Simulation summary

formula  space group  case  functional  result
tetragonal Ag1 Ge1 Rh2  #123  P4/mmm order with 67% unlike pairs  SCAN+rVV10  DOS near EF (about ±0.4 eV) 0.683 states/eV per atom
SrBr2  R-3m  -  r2SCAN+D3(BJ)  Hill-averaged shear modulus GH 6.94 GPa; E_Hill 17.99 GPa; C11 33.64 GPa; C12 11.47 GPa; C13 10.97 GPa